Calculated properties

According to rVV10, tetragonal SnO (strained +1.2% in shear between [001] and [110]) has a strain-induced change in total energy of 0.192 meV per atom and a shear stress of 0.284 GPa. According to PBEsol, GeNi6Ga (space group P4/mmm) has a density of states within about 0.2 eV of the Fermi energy of 0.936 states/eV per atom, a spin polarization around the Fermi energy of -27.45 % and a maximum site-projected spin moment of 0.168 Bohr magnetons.